Calculated properties

GeTa2V3(10-10) slab [#194] / the study of adsorption in BEEF-vdW (on RPBE's structures) / BEEF-vdW ensemble standard deviation of the CO adsorption energy: 0.26 eV
HfSbZr(001) slab [#139], slab: large / the study of adsorption in BEEF-vdW (on RPBE's structures) / BEEF-vdW ensemble standard deviation of the CO adsorption energy: 0.29 eV
Al2LaPt2(001) slab [#139], slab: large / the study of adsorption in BEEF-vdW (on RPBE's structures) / BEEF-vdW ensemble standard deviation of the CO adsorption energy: 0.14 eV
PtGe2 [Pnnm], (101) surface / the study of adsorption in BEEF-vdW (on RPBE's structures) / BEEF-vdW ensemble standard deviation of the CO adsorption energy: 0.12 eV
C3Ta2Zr(010) slab [#71] / the study of adsorption in BEEF-vdW (on RPBE's structures) / BEEF-vdW ensemble standard deviation of the CO adsorption energy: 0.13 eV
Au2Nb(11-20) slab [#191], slab: large / the study of adsorption in BEEF-vdW (on RPBE's structures) / BEEF-vdW ensemble standard deviation of the CO adsorption energy: 0.21 eV
AlCZr3(010) slab [#63] / the study of adsorption in BEEF-vdW (on RPBE's structures) / BEEF-vdW ensemble standard deviation of the CO adsorption energy: 0.35 eV
fluorite-type CoSi2 [Fm-3m], (111) surface / the study of adsorption in BEEF-vdW (on RPBE's structures) / BEEF-vdW ensemble standard deviation of the CO adsorption energy: 0.18 eV
V [Im-3m], (110) surface, slab: large / the study of adsorption in BEEF-vdW (on RPBE's structures) / BEEF-vdW ensemble standard deviation of the CO adsorption energy: 0.20 eV